First-principles data

formula, symmetry, method, resistivity times mean free path along worst axis [×10⁻¹⁶ Ω m²]
TaPtTe5, Cmcm, r2SCAN+rVV10, 295